compound & space group & theory & RPA formation energy per H atom [eV] \\
\hline
NaBa2Al2H11 & No. 139 & derived from the RPA on formation and cohesion (on r2SCAN's orbitals) & -0.564 \\
Ca6Mg7H26 & No. 12 & derived from the RPA on formation and cohesion (on r2SCAN's orbitals) & -0.623 \\